We ran mBEEF on Ag5BrI4 (I4/mmm) (remark: doubtful) and found that its conduction-band effective mass is 0.33 m0. We ran AM05 on LiAlSnPbO6 (R3) and found that its conduction-band effective mass is 0.30 m0. When SrAg2S2 (strontium silver sulfide) (P-3m1) is calculated with WC, the conduction-band effective mass is 0.13 m0. When Mg2PbS3 (P-3m1) is calculated with GGA-PBEsol, the conduction-band effective mass is 0.37 m0.